DFT results

With DFT-PBEsol, we obtain for V2Mo2C3 [C2/m] a crystallographic density Dx of 7.54 g cm⁻³, an energy relative to competing phases of 54 meV per atom and a D(EF) of 0.51 per eV per atom. Calculations on Er2Os [Pnma] with DFT-r2SCAN yield a crystallographic density Dx of 12.69 g cm⁻³, an energy relative to competing phases of 37 meV per atom and a D(EF) of 0.30 per eV per atom.